Computed values

[transition-state theory with Eckart tunneling on CCSD(T)//ωB97X-D3(BJ)] abstraction reaction TaF₅ + SiH₃ → TaF₄ + SiH₃F in the gas phase (remark: not checked against measurements; strong spin-orbit coupling is left out; its basis overbinds saddles with such heavy atoms, so the barrier is probably too low): log₁₀[k∞(100 °C)/(cm³ molec⁻¹ s⁻¹)] = -16.2, log₁₀[k∞(200 °C)/(cm³ molec⁻¹ s⁻¹)] = -15.6, log₁₀[k∞(300 °C)/(cm³ molec⁻¹ s⁻¹)] = -15.2, log₁₀[k∞(400 °C)/(cm³ molec⁻¹ s⁻¹)] = -14.8